Computed values

compound  case  functional  remark  result
a 3-atom Nb cluster on W(110), with half a layer of O in threefold hollows (2×1)  lowest form found, including any reaction with the surface  RPBE  the same calculation in r2SCAN+rVV10 missed its lab check; it reacts with the surface, and a lower structure may well be missing  cluster binding energy per atom vs. separated adatoms on the surface (positive = bound) 0.96 eV; E_f/atom, referenced to the bulk metal -0.09 eV; E_bind per atom, free-atom reference (positive = stable) 6.47 eV
fluorinated monoclinic HfO2(001), with 7.6 bridging F per nm², then modified (added HF: 0.9 per nm²)  recoil ejection of HfF3 from the surface, kick along the outward normal to the group HfF3 as a whole with ligands that it shared with its neighbours, which has 4 Hf-O and 2 F-Hf bonds to the surface and whose Hf lies 1.74 Å below the highest atom, 1.06 nm² cell at 0 K, one trajectory after a recoil of 11.89 eV, the departing fragment being the kicked atoms with any ligands that hung on them, less any that have broken away  r2SCAN molecular dynamics  may be off, as the trajectory didn't conserve energy well  force opposing the fragment's departure at 17.8 fs 5.02 eV/Å; force opposing the fragment's departure at 35.8 fs 4.06 eV/Å; force opposing the fragment's departure at 56.8 fs 3.97 eV/Å; force opposing the fragment's departure at 82.3 fs 3.97 eV/Å; force opposing the fragment's departure at 113.8 fs 2.34 eV/Å; force opposing the fragment's departure at 157.3 fs 1.58 eV/Å
HCO adsorbed on the Mo(110) surface precovered with 2.7 × 10^14 N(CH3)2/cm²  1.12 nm² cell  r2SCAN+rVV10//rev-vdW-DF2  the same calculation in rev-vdW-DF2 missed its lab check on clean surfaces  ΔEf (vs. CH4(g), H2O(g), H2(g)) 0.22 eV; ΔΔE_ads vs. clean surface (positive = weaker binding) -0.03 eV
stepped Ir(100) surface with a single Mg adatom at a close-packed step  -  transition-state theory on RPBE with r2SCAN+rVV10's prefactor  the same calculation in r2SCAN+rVV10 missed its lab check on barriers  hopping rate per path for step descent at 25 °C 0.0037 s⁻¹; hopping rate per path for step descent at 100 °C 4.2 s⁻¹; hopping rate per path for step descent at 250 °C 13000 s⁻¹; hopping rate per path for step descent at 400 °C 1.1e+06 s⁻¹